Y2Pt4GeSi3 (space group P-4m2, tetragonal), neutral Y antisite on the Pt site (site 1 of 3), periodic cell with 30 atoms by GGA-PBEsol → average DOS within approximately ±0.4 eV of the Fermi level 0.394 states/eV per atom
macedonite (lead titanate), Pb-site Re, 1 out of 8 by r²SCAN → calculated largest spacing between adjacent energy levels near the Fermi level 0.812 eV, calculated energy gap between occupied and unoccupied states 0.494 eV
ordered InP0.25Sb0.75 (space group R3m, rhombohedral), neutral Sb vacancy defect (site 2 of 3), 32-atom simulation cell, with respect to the elemental phases by HSE06 (remark: doubtful: it includes the strain energy of another functional's geometry) → formation energy 2.54 eV
PrCu2Sn2 (space group P4/nmm, tetragonal) by GGA-PBEsol → magnetization M 0.44 μ_B/atom
BaCrS3 (space group P63/mmc, hexagonal), Cr-site vanadium, 1 out of 6 by HSE06 → average DOS within approximately ±0.4 eV of the Fermi level 0.144 states/eV per atom, spin polarization near the Fermi level 69.21 %, total spin magnetic moment of the cell 11.01 μ_B, max. atomic spin moment ms 2.638 μ_B
Ca3SiO (space group Imma), Na substituting for Ca (11-fold site), 1 in 18 by r²SCAN → substitutional energy 1.25 eV
EuAuZn2Ge (space group Fmm2, orthorhombic) by HSE06 → mean atomic volume 20.6 Å3/atom
RuCo2CuAl4(100) surface (space group I4/mmm, tetragonal), film 9.8 angstroms in thickness by HSE03 (remark: doubtful: it includes the strain energy of another functional's geometry) → surface energy γ 1.62 J m-2
RuPt(11-20) surface (space group R-3m, rhombohedral), film 5.4 angstroms in thickness by MS-PBEl → calculated band gap 0.00 eV
Sc2O (space group P-3m1), (11-20) surface, 6.4 Å film by vdW-DF3-opt1 → vacuum work function 3.31 eV
ordered Ta0.5Nb0.5W (space group P4/mmm, tetragonal), Nb-site Ti, 1 out of 8 by r2SCAN+SOC → average DOS within approximately ±0.4 eV of the Fermi level 0.806 states/eV per atom
Mo2Zn (space group P-3m1, trigonal) by LDA (VWN) → average DOS within approximately ±0.2 eV of the Fermi level 0.397 states/eV per atom, mean Fermi velocity ⟨vF⟩ 5.695 10⁵ m/s
Sr2MgIn7 (space group P-4m2) by r2SCAN+SOC → average DOS within approximately ±0.4 eV of the Fermi level 0.266 states/eV per atom
AuCu4Sn (space group F-43m), Ga substituting for Sn, 1 in 4 by r²SCAN → lattice parameter a 6.942 Å, mean distance between the dopant and its 16 nearest neighbours 2.872 Å, relative change in mean atomic volume -1.378 %
Sc4Co3Zn (space group P4/mmm, tetragonal) by r²SCAN → lattice parameter a 3.179 Å, length of lattice vector c 12.91 Å
Hf2Ni (space group I4/mcm) by HSE06 (remark: doubtful: it includes the strain energy of another functional's geometry) → formation energy -0.27 eV/atom
cubic potassium hexafluorogermanate(110) surface, film 11.6 angstroms in thickness by GGA-PBEsol → IP 8.62 eV
YAgPd6O8 (space group Pm-3, cubic), neutral interstitial H atom, 32-atom simulation cell, with respect to the elemental phases by PET-OMat-S (machine-learned potential) → formation energy 0.64 eV
SrSnS3(11-20) surface (space group R-3, rhombohedral), film 10.2 angstroms in thickness by HSEsol → IP 6.45 eV
Hf3Ta2NbC6 (space group P3m1, trigonal), Hf-site Zr (site 2 of 3), 1 out of 9 by HSE06 → average DOS within approximately ±0.4 eV of the Fermi level 0.202 states/eV per atom
SrMg2PtGa, thin (100)-oriented layer, ca. 9 Å thick, outermost gallium exchanged for silicon by HISS (remark: doubtful) → average DOS within approximately ±0.2 eV of the Fermi level 0.487 states/eV per atom
NiZnAs (space group P4/nmm, tetragonal) by LDA → C33 263.7 GPa, C44 47.64 GPa, VRH Poisson's ratio 0.334, vL (polycrystal) 4.969 km/s, transverse acoustic velocity vT in polycrystalline form 2.480 km/s, ΘD (elastic) 345.9 K
ScZn2Ga2 (space group I4/mmm), Tl substituting for Ga, 1 in 10 by r2SCAN+SOC (remark: doubtful: it includes the strain energy of another functional's geometry) → substitutional energy 1.20 eV
tin arsenide (SnAs), thin (100)-oriented layer, ca. 8 Å thick, outermost tin exchanged for lead by LDA (remark: doubtful) → average DOS within approximately ±0.2 eV of the Fermi level 0.337 states/eV per atom